Simulation summary

A15 triniobium aluminide, substitutional iron impurity at the niobium site (Fe_Nb), 1-in-24 replacement by BLYP (remark: doubtful: it includes the strain energy of another functional's geometry) -> substitution energy 0.3 eV
Hf2ZrS4Se2 [P3m1], I substituting for Se (next to 3 Hf), 1 in 8 by BEEF-vdW (remark: doubtful: it includes the strain energy of another functional's geometry) -> substitution energy 0.6 eV